[HSE06 on r2SCAN+rVV10 geometries] unsupported 6-cation-layer (001) slab cleaved from ferroelectric o-HfO2 (Pca21), polar direction c, strained +3% along both in-plane directions, compensating ions added per 28 Å² cell: 1 OH⁻ on the positive side, 1 H⁺ on the negative side (remark: not checked against measurements; sensitive to the arrangement of H): vacuum level at the polarization's positive face minus that at its negative face = 0.60 eV
[RPBE on rescaled r2SCAN geometries] tantalum monocarbide (Fm-3m), Cl bound to the C vacancy (remark: not checked against measurements; the small cell strains the interstitial, raising its energy): log10 of the vacancies per host atom needed to trap half of the Cl (100 °C) = -69.3, log10 of the vacancies per host atom needed to trap half of the Cl (400 °C) = -38.1, log10 of the vacancies per host atom needed to trap half of the Cl (800 °C) = -23.6
[B2GP-PLYP-D3(BJ)//ωB97X-D3(BJ)] gaseous SnCl3(NEtMe), name: trichloro(ethylmethylamido)tin (remark: not checked against measurements): vertical ionization energy = 8.93 eV, vertical electron affinity = 0.55 eV, adiabatic electron affinity = 1.95 eV, anion vertical detachment energy = 3.19 eV
[transition-state theory on optB88-vdW//r2SCAN+rVV10] amorphous TiO2 with 4.1 OH per nm², reaction Mo(NtBu)2(NMe2)2 → Mo(NtBu)2(NMe2)* + NMe2* (Mo(NtBu)2(NMe2)2 = bis(tert-butylimido)bis(dimethylamido)molybdenum), 1.46 nm² cell, gas at 10 Pa (remark: r2SCAN+rVV10 missed its lab check on sticking probabilities; a higher saddle may lie on the way; a lower path may exist; one patch of a glass that a learned potential made; the saddle covers only part of the step; the saddle may be that of another motion; with estimated vibrations): log10 of the rate constant of the reaction from the adsorbed state in s⁻¹ (250 °C) = 12.5
[r2SCAN+rVV10//rev-vdW-DF2] formation of Ti(CH3)Cl2* and H2* from TiH(CH3)Cl2* and H* on Al-terminated γ-TiAl(110) (remark: the same calculation in rev-vdW-DF2 missed its lab check; the saddle is only one stage's, and another may be higher; DFT didn't follow the whole path; the slab's lower magnetic state isn't used): activation barrier from the separately adsorbed reactants = 1.64 eV
[RPBE//rev-vdW-DF2] SiH3F* ⟶ SiH2F* + H* at the Si-terminated (011) facet of RhSi (MnP structure type, lattice constants b < a < c) (remark: no saddle was found on the path): energy of the proposed path's top above the adsorbed reactant = 0.23 eV, energy of the proposed path's top relative to the gas-phase reactant = 0.11 eV
[ωB97M-V//ωB97X-D3(BJ)] gaseous BaCl2, name: barium dichloride: Ba 6s share of the extra electron's orbital in the relaxed anion = 67 %, share of the extra electron's orbital in the relaxed anion that lies outside the free atoms' occupied shells = 30 %, root-mean-square radius of the extra electron's orbital in the relaxed anion = 3.3 Å
[r2SCAN with HSE06 band edges] C (Fd-3m), interstitial Pd (remark: a lower state may be missing; not converged with the cell's size; less sure for a partly filled d or f shell; the host's gap may be too narrow): transition level above valence band (+1/0) = 1.60 eV, transition level below conduction band (+1/0) = 3.70 eV, transition level above valence band (0/-1) = 3.30 eV, transition level below conduction band (0/-1) = 2.00 eV, transition level above valence band (-1/-2) = 4.91 eV, transition level below conduction band (-1/-2) = 0.38 eV